formula & case & functional & remark & result \\
\hline
1 ML H(fcc)/Ru(0001) & C atom (in C7H20NSi, which has no bond to the surface; bonded to 3 H and C; one of 2 alike) of reacted SiMe3(NEt2) (turned into C7H20NSi (with H from the slab, with no bond to the surface)), coverage 0.99 × 10¹⁴ cm⁻² & r2SCAN+rVV10 & other products may be lower & bond length C-H 1.09 Å; bond length C-C 1.51 Å; height above the adsorbate-free surface's top heavy atom 3.9 Å \\
PH3 adsorbed on α-quartz SiO2(0001) with 9.7 geminal silanols per nm² & coverage 0.70 per nm², intact & RPA@PBEsol//r2SCAN+rVV10 & not checked against measurements & adsorption energy (negative if bound) -0.16 eV \\
otherwise uncovered (001) face of silicon in its 2×1 reconstruction & band of the bend of SiH bonded to three Si (2 modes per cell) at the reacting site before the step H* + Cl* → HCl(g) (at neighbouring atoms of two dimers in one row (Si-H and Ge-Cl)), 2.4 nm² surface cell & rev-vdW-DF2 & not checked against measurements & infrared intensity (per cell, field normal to the surface) 0.0 km/mol \\
gadolinium-doped wurtzite GaN (16.7% of cation sites) & (0001)-oriented film at -1% biaxial strain, single Ga$_{40}$Gd$_8$N$_{48}$ special quasirandom structure & DFT-PBEsol & not checked against measurements & electromechanical coupling kt² 2.8 % \\
RhCl(CO)$_2$* → RhCl(CO)* + CO* on Si-terminated RhSi(011) (MnP type, lattice parameters b < a < c) & - & harmonic transition-state theory on r2SCAN+rVV10//rev-vdW-DF2 & the same calculation in rev-vdW-DF2 missed its lab check on barriers; it probably has a faster way to split; DFT didn't follow the whole path & log10 of the forward rate constant in s⁻¹ (200 °C) 7.5; log10 of the forward rate constant in s⁻¹ (300 °C) 8.5; log10 of the forward rate constant in s⁻¹ (400 °C) 9.3; log10 of the backward rate constant in s⁻¹ (300 °C, per site at unit coverages) 10.0; log10 of the reaction probability per collision from the gas (300 °C) 0.0 \\
amorphous In-Ga-Zn-O (In:Ga:Zn = 1:3:2) & O atom (bonded to 1 Ga and 2 Zn at 1.80 to 1.94 Å) (the lower in coupling of 2 such), quenched, defect-free, sample ID 4 & DFT (r2SCAN) & such values missed their lab check; a learned potential made the glass & quadrupole coupling C_Q of ¹⁷O 5.11 MHz; field-gradient asymmetry η 0.34 \\
InGaZnO$_4$ with an amorphous structure & O atom (bonded to 1 In, 2 Ga and 1 Zn; 3.14 Å from the defect) at an O vacancy (charge 0; the missing O was bonded to 1 In, 1 Ga and 1 Zn; nearest metals Zn at 1.7 Å, Ga at 1.7 Å, In at 2.5 Å, Ga at 2.6 Å and In at 2.9 Å) & LAK on r2SCAN geometries & such values missed their lab check; a learned potential made the glass; includes a lasting rearrangement of the glass & quadrupole coupling C_Q of ¹⁷O 2.90 MHz \\
amorphous In-Ga-Zn-O (In:Ga:Zn = 4:2:3) & O atom (bonded to 2 In and 1 Ga; 3.47 Å from the defect) at an O vacancy holding one H (charge +1; as H on metal; the missing O was bonded to 3 In; nearest metals In at 2.1 Å, In at 2.2 Å, In at 2.4 Å, In at 3.1 Å and In at 3.2 Å) & HSE06 on r2SCAN geometries & such values missed their lab check; a learned potential made the glass & quadrupole coupling C_Q of ¹⁷O 5.20 MHz \\
bare Mo(110) & hexamethyldisilazane adsorbed, 1.12 nm² cell & rev-vdW-DF2//r2SCAN+rVV10 & this method missed its lab check on desorption & molecular adsorption energy (negative if bound) -0.86 eV \\
pair of neutral Fe and Co atoms in vacuum & lowest-energy spin-unrestricted solution found & scalar-relativistic CCSD(T) & unlike r2SCAN's & net number of unpaired spins (0.5 Å apart) 1; net number of unpaired spins (1.3 Å apart) 1; net number of unpaired spins (1.4 Å apart) 1 \\
the gas-phase reaction Al(NMe2)3 + H2S → Al(NMe2)2(SH) + HNMe2 & - & ωB97M-V//PBE0-D3(BJ) & not checked against measurements; the reactants first form a complex; the barrier from the reactants' complex may be much higher & activation enthalpy at 298 K (one step, from separated reactants) -8.1 kJ/mol; Gibbs energy of activation at 298 K and 1 bar (one step, from separated reactants) 34 kJ/mol; Gibbs energy of activation at 500 K and 1 bar (one step, from separated reactants) 64 kJ/mol; Gibbs energy of activation at 700 K and 1 bar (one step, from separated reactants) 94 kJ/mol \\
free-standing (112) slab of tetragonal (P42/nmc) ZrO$_2$ with 8 cation layers & indices for (a, b, c) = (3.6, 3.6, 5.2) Å, 1 HF(ads) per 37 Å² on each side & r2SCAN on r2SCAN+rVV10 geometries & not checked against measurements & energy of the crystal that it was cut from relative to the bulk monoclinic (P21/c) phase 79.8 meV per cation \\